Computed values

Calculations on As2 Pb1 Ru1 [R3m] (at 4 GPa) with PBEsol yield a calculated band gap E<sub>g</sub> of 0.0 eV.

With GFN1-xTB (tight binding), we obtain for Al4PAs3 [R3m] (-3% biaxial strain in the (0001) plane) an atomic volume of 21 Å3/atom.

Calculations on Mn2 O1 Se1 [R-3m] (at 15 GPa) with r2SCAN yield a magnetization M of 2.1 μB/atom.

With PET-OMat-S (machine-learned potential), we obtain for Rb4AgCl5 [Immm] a formation energy of -1.7 eV/atom.